{"formula": "h-BN", "case": "complex formed by a beryllium-on-boron substitution and a carbon-on-nitrogen substitution, at the measured lattice, charge +1, spin 1/2, about Cs symmetry, nucleus: B with 3 N at 1.44 to 1.46 Å, 1.46 Å from the atom with the most spin, mean of 2 alike, the lower in isotropic coupling's size of 2 such", "xc": "PBEsol on HSE06 geometries", "isotropic ¹¹B hyperfine coupling constant [MHz]": -7.94, "¹¹B anisotropic hyperfine constant b (A∥ = a + 2b) [MHz]": 1.79, "nuclear quadrupole coupling constant of ¹¹B [MHz]": 3.44, "atomic spin population (Voronoi partitioning) [electrons]": 0.004}